| Compound | measured | Method | Remark | Result |
|---|---|---|---|---|
| rhombohedral TlErS<sub>2</sub>(0001) contacted by 413 MAX phase AlTi<sub>4</sub>N<sub>3</sub>(0001) | - | r2SCAN+rVV10 with HSE06 band edges | this method failed a lab check: a barrier's change between two metals on one substrate; 4f levels left out | electron barrier 0.975 eV; hole barrier 0.838 eV |
| rhombohedral Ba<sub>2</sub>NF(10-14) contacted by rutile-type RuO<sub>2</sub>(101) | - | r2SCAN+rVV10 with HSE06 band edges | this method failed a lab check: a barrier's change between two metals on one substrate | electron barrier 0.906 eV; hole barrier 0.932 eV |
| a-Al<sub>0.7</sub>Dy<sub>0.3</sub>O<sub>1.5</sub>/GaN gate stack | - | r2SCAN with hybrid band edges | a learned potential made the glass; this method failed a lab check: barrier for electrons; 4f levels left out | electron barrier 2.00 eV |
| Cu on a CdS(000-1) substrate | Cu on CdS: Schottky barrier for electrons = 0.5 eV (300 K, n-type; average where reported values spread) | r2SCAN with HSE06 band edges | this method failed a lab check: a barrier's change between two contacts on one III–V crystal; this method failed a lab check: a barrier's change between two nitrides or other such compounds on Si or Ge | electron barrier 0.293 eV; hole barrier 1.87 eV |
| orthorhombic CsS(011) contacted by face-centered cubic Au(110), coincidence cell 4 | - | r2SCAN+rVV10 with HSE06 band edges | this method failed a lab check: a barrier's change between two metals on one substrate | electron barrier 1.70 eV; hole barrier 1.00 eV |
| spinel MgSc<sub>2</sub>S<sub>4</sub>(100) contacted by fcc Co(100) | - | r2SCAN+rVV10 with HSE06 band edges | this method failed a lab check: a barrier's change between two metals on one substrate | electron barrier 0.531 eV; hole barrier 2.08 eV |
| cubic Si(100) contacted by face-centered cubic Al(100), coincidence cell 4 | Al on Si: Schottky barrier for electrons = 0.72 eV (single crystal, (111) face, n-type, I-V), Schottky barrier for holes = 0.58 eV (p-type, typical value) | r2SCAN+rVV10 with HSE06 band edges | this method failed a lab check: a barrier's change between two metals on one substrate | electron barrier 0.506 eV; hole barrier 0.609 eV |
| Pt3Sn(111) on ZnTiO3(0001) (ilmenite structure) | - | r2SCAN+rVV10 with HSE06 band edges | - | electron barrier 2.11 eV |
| Dy on a GaSb(001) substrate | - | r2SCAN with HSE06 band edges | this method failed a lab check: a barrier's change between two contacts on one III–V crystal; this method failed a lab check: a barrier's change between two nitrides or other such compounds on Si or Ge; 4f levels left out | electron barrier -0.0481 eV; hole barrier 0.586 eV |
| orthorhombic YAlO<sub>3</sub>(001) contacted by cubic VN(100), coincidence cell 2 | - | r2SCAN+rVV10 with HSE06 band edges | this method failed a lab check: a barrier's change between two metals on one substrate | electron barrier 3.11 eV; hole barrier 4.25 eV |
| YSi on InAs(110) | - | r2SCAN with HSE06 band edges | this method failed a lab check: a barrier's change between two contacts on one III–V crystal; this method failed a lab check: a barrier's change between two nitrides or other such compounds on Si or Ge | electron barrier -0.782 eV; hole barrier 1.03 eV |
| Fe(110) on GeO2(101) (rutile structure) | - | r2SCAN+rVV10 with HSE06 band edges | - | electron barrier 0.511 eV |
| Ga(010)–monolayer PtSe<sub>2</sub> interface | - | r2SCAN+rVV10 with HSE06 band edges | this method failed a lab check: a barrier's change between two contacts, against spectra | electron barrier 0.881 eV; hole barrier 0.861 eV |
| trigonal La<sub>2</sub>O<sub>2</sub>S(0001) contacted by hexagonal AuSn(10-10) | - | r2SCAN+rVV10 with HSE06 band edges | this method failed a lab check: a barrier's change between two metals on one substrate | electron barrier 1.77 eV; hole barrier 2.32 eV |
| Fm-3m Al(111) on R-3m BaGeF6(11-20) | - | r2SCAN+rVV10 with HSE06 band edges | this method failed a lab check: a barrier's change between two metals on one substrate | electron barrier 1.78 eV; hole barrier 6.78 eV |
| cubic AlP(100) contacted by cubic ThN(100) | - | r2SCAN+rVV10 with HSE06 band edges | this method failed a lab check: a barrier's change between two metals on one substrate | electron barrier 0.579 eV; hole barrier 1.69 eV |